Calculated properties

## free-standing Hf0.5Zr0.5O2 slab (parent phase: monoclinic P21/c, orientation: (011), cation layers: 8), ordering: alternating Hf/Zr planes, biaxial strain: -1.5%, adsorbates: none
r²SCAN+rVV10 results
remark: not checked against measurements
in-plane stress along the cell's 5.03 Å edge (of the equally strained bulk crystal, positive if tensile): -4.73 GPa
in-plane stress perpendicular to the cell's 5.03 Å edge (of the equally strained bulk crystal, positive if tensile): -5.37 GPa
in-plane shear stress magnitude along the cell's 5.03 Å edge (of the equally strained bulk crystal): 0.78 GPa
surface stress along the cell's 5.03 Å edge (positive if tensile): 0.19 N/m
surface stress perpendicular to the cell's 5.03 Å edge (positive if tensile): 5.45 N/m
magnitude of the shear surface stress along the cell's 5.03 Å edge: 0.95 N/m